Computed values

PBEsol predicts that PtAuAs2 (P-3m1) has a lowest optical phonon at the zone centre (negative if imaginary) of 29.74 cm⁻¹.
PBEsol gives MgZn3O4 (Pm) (-0.75% uniaxial strain along [001]) a lowest optical phonon at the zone centre (negative if imaginary) of 92.55 cm⁻¹.
MACE-MPA-0 (machine-learned potential) gives trigonal Ca3Al3Sn2TaO14 (P321) a lowest optical phonon at the zone centre (negative if imaginary) of -56.11 cm⁻¹.
MACE-MPA-0 (machine-learned potential) gives RhNi3Pd2 (P4/mmm) a lowest optical phonon at the zone centre (negative if imaginary) of 87.78 cm⁻¹.
PET-OMat-S (machine-learned potential) gives monoclinic Ti2PdNiSi4 (Pm) a lowest optical phonon at the zone centre (negative if imaginary) of 121.0 cm⁻¹.
PET-OMat-S (machine-learned potential) predicts that monoclinic LaInCu2Te4 (P2/m) has a lowest optical phonon at the zone centre (negative if imaginary) of 30.53 cm⁻¹.
r2SCAN predicts that CrCo2Sn (Fm-3m) has a lowest optical phonon at the zone centre (negative if imaginary) of 211.9 cm⁻¹.
PET-MAD-S 1.6 (machine-learned potential) predicts that tetragonal In2Al3As4Bi (I-4m2) has a lowest optical phonon at the zone centre (negative if imaginary) of 44.42 cm⁻¹.
MACE-MPA-0 (machine-learned potential) gives trigonal Co6NiTa2V2 (P3m1) a lowest optical phonon at the zone centre (negative if imaginary) of 59.52 cm⁻¹.
PET-OMat-S (machine-learned potential) predicts that tetragonal Mo4Ag (I4/m) has a lowest optical phonon at the zone centre (negative if imaginary) of 127.0 cm⁻¹.
PBEsol gives tetragonal Au2HgGeS4 (I-42m) a lowest optical phonon at the zone centre (negative if imaginary) of -26.38 cm⁻¹.
PET-MAD-S 1.6 (machine-learned potential) gives orthorhombic Ag12Sn3Au (Fmm2) a lowest optical phonon at the zone centre (negative if imaginary) of 57.34 cm⁻¹.
PBEsol predicts that hexagonal PtCu15 (P-6m2) has a lowest optical phonon at the zone centre (negative if imaginary) of 67.42 cm⁻¹.
MACE-MPA-0 (machine-learned potential) gives trigonal Ta3Cr2Mo4 (P-3m1) a lowest optical phonon at the zone centre (negative if imaginary) of 100.4 cm⁻¹.
PET-OMAD-S (machine-learned potential) predicts that rhombohedral Pb3CdSnTe5 (R3m) has a lowest optical phonon at the zone centre (negative if imaginary) of 32.21 cm⁻¹.
PBEsol predicts that TiFe2In (P4/mmm) has a lowest optical phonon at the zone centre (negative if imaginary) of 150.9 cm⁻¹.
MACE-MPA-0 (machine-learned potential) predicts that TaPt3 (Fm-3m) has a lowest optical phonon at the zone centre (negative if imaginary) of 62.39 cm⁻¹.
MACE-MPA-0 (machine-learned potential) gives tetragonal Ca2Li4Zn3Ga (P-4m2) a lowest optical phonon at the zone centre (negative if imaginary) of 32.85 cm⁻¹.
r2SCAN+D3(BJ) predicts that C18H14O2Se2 (P-1) has a lowest optical phonon at the zone centre (negative if imaginary) of 43.83 cm⁻¹.
SevenNet-0 (machine-learned potential) predicts that TbRu4Au (F-43m) has a lowest optical phonon at the zone centre (negative if imaginary) of -29.15 cm⁻¹.
r2SCAN gives hexagonal Ba4Ta2O9 (P6_3/m) (+2.4% strain along [1-100], no Poisson relaxation) a lowest optical phonon at the zone centre (negative if imaginary) of 36.71 cm⁻¹, a mean electronic relative permittivity of 3.603 and a long-wavelength refractive index (mean over directions) of 1.898.
r2SCAN predicts that a sheet of As5P (+3% biaxial strain in its plane) (remark: doubtful: it relaxed to a cell whose proportions differ from the given one's by over 8%) has a lowest optical phonon at the zone centre (negative if imaginary) of 24.72 cm⁻¹.
PBEsol+D3(BJ) predicts that rhombohedral zinc tin trioxide (R32) has a lowest optical phonon at the zone centre (negative if imaginary) of 119.5 cm⁻¹.
SevenNet-l3i5+D3(BJ) (machine-learned potential) predicts that triclinic C16H15 (P-1) (under an applied pressure of 0.5 GPa) has a lowest optical phonon at the zone centre (negative if imaginary) of 37.94 cm⁻¹.
EAM (force field) gives tetragonal CoNi4Ag3 (P4mm) a lowest optical phonon at the zone centre (negative if imaginary) of 93.04 cm⁻¹.
PET-OMAD-S (machine-learned potential) gives orthorhombic RbCuCaS2 (Cmme) a lowest optical phonon at the zone centre (negative if imaginary) of -47.28 cm⁻¹.
MACE-MPA-0 (machine-learned potential) predicts that monoclinic UHf2O6 (C2/m) has a lowest optical phonon at the zone centre (negative if imaginary) of 65.34 cm⁻¹.
r2SCAN gives MoP (P63/mmc) a lowest optical phonon at the zone centre (negative if imaginary) of 169.1 cm⁻¹.
PBEsol gives NaTiSe4 (P21/c) (+3% biaxial strain in the (010) plane) a lowest optical phonon at the zone centre (negative if imaginary) of 29.04 cm⁻¹.
PBEsol predicts that monoclinic Ag2PuCl6 (C2/m) has a lowest optical phonon at the zone centre (negative if imaginary) of 34.49 cm⁻¹.
MACE-MPA-0 (machine-learned potential) predicts that rhombohedral Al3Ga4P6As (R3m) has a lowest optical phonon at the zone centre (negative if imaginary) of 42.39 cm⁻¹.
Stillinger-Weber (force field) predicts that ZnHgSSe (P3m1) (-1.5% biaxial strain in the (10-10) plane) has a lowest optical phonon at the zone centre (negative if imaginary) of 68.32 cm⁻¹.